According to r²SCAN, UCo (I2_13, No. 199) has an intraband plasma frequency of 1.14 eV, a √⟨v_F²⟩ of 1.06 ×10⁵ m/s and a resistivity–mean free path product (ρλ) of 46.0 ×10⁻¹⁶ Ω m².

According to r²SCAN, HfZrMnCo (P4mm, No. 99) has an intraband plasma frequency of 3.18 eV, a √⟨v_F²⟩ of 3.01 ×10⁵ m/s, a resistivity–mean free path product (ρλ) of 16.1 ×10⁻¹⁶ Ω m², a lowest plasma frequency ω_p of 1.31 eV, an ω_p,max of 3.78 eV and a resistivity–mean free path product along the best axis of 11.5 ×10⁻¹⁶ Ω m².

At the r²SCAN level, SrIrGe (P-6m2, No. 187) shows an intraband plasma frequency of 4.98 eV, a √⟨v_F²⟩ of 5.67 ×10⁵ m/s, a resistivity–mean free path product (ρλ) of 12.7 ×10⁻¹⁶ Ω m², a lowest plasma frequency ω_p of 2.25 eV, an ω_p,max of 5.89 eV and a resistivity–mean free path product along the best axis of 9.50 ×10⁻¹⁶ Ω m².

According to r²SCAN+rVV10, BaPdPtBi2 (P2_1/m, No. 11) has an intraband plasma frequency of 3.86 eV, a √⟨v_F²⟩ of 5.67 ×10⁵ m/s, a resistivity–mean free path product (ρλ) of 19.7 ×10⁻¹⁶ Ω m², a lowest plasma frequency ω_p of 2.31 eV, an ω_p,max of 4.46 eV and a resistivity–mean free path product along the best axis of 15.2 ×10⁻¹⁶ Ω m².